DFT results

Formula, System, Method, Remark, Molecular adsorption energy (negative if bound) [eV]
non-crystalline SiO2 with 4.1 surface OH groups per square nanometer, "bis(ethylcyclopentadienyl)ruthenium adsorbed on a full inhibitor layer of tris(dimethylamino)(methyl)silane (bound by SiMe(NMe2)3 + H* → SiC5H15N2* + C2H7N; 1.4 per nm²), supercell area of 1.45 nm²", ωB97M-V//r²SCAN+rVV10, not checked against measurements; one patch of a glass that a learned potential made; the slab has a lower form, -1.02
bare W(110) surface, "Mo(CO)6 adsorbed on a full inhibitor layer of 2,2,6,6-tetramethyl-3,5-heptanedione (enol) (bound by Hthd → C11H19O2* + ½ H2; 1.3 per nm²), supercell area of 1.48 nm²", rev-vdW-DF2//r²SCAN+rVV10, not checked against measurements; it binds more strongly between the inhibitors; its electronic state is in doubt, -0.42
amorphous Si3N4 with 4.3×10¹⁴ cm⁻² NH2 and 4.3×10¹⁴ cm⁻² NH, "tetrakis(dimethylamido)hafnium adsorbed on a full inhibitor layer of butyltrihydroxysilane (bound by Si(nBu)(OH)3 + NH2* → SiC4H11O3* + NH3; 3.4 per nm²), less one molecule per cell,, supercell area of 1.16 nm²", optB88-vdW//r²SCAN+rVV10, not checked against measurements; one patch of a glass that a learned potential made; the reference layer relaxed to a lower form; the slab has a lower form, -1.67
bare Ru(0001) surface, "RuO4 adsorbed on a full inhibitor layer of acetylacetone (enol) (bound by Hacac → C5H7O2* + ½ H2; 2.5 per nm²), supercell area of 1.57 nm²", r²SCAN+rVV10, not checked against measurements, -1.94